We ran PBE+D3 on a 2D sheet of Bi1 I6 Sb1 [R3] (1 ML) and found that its EA is 3.9 eV. We ran LDA on a (1 0 0)-oriented surface of Al1 As2 In2 Sb1 [Imm2] (6.5 Å thick film) and found that its EA is 4.7 eV. When a (11$\bar{2}$0)-oriented surface of Mg1 S2 [R$\bar{3}$m] (15.9 Å thick film) is calculated with r²SCAN+D4, the EA is 3.9 eV. When a (0 1 0)-oriented surface of Ba1 Bi1 La1 [Imm2] (5.2 Å thick film) is calculated with PBE, the EA is 2.4 eV.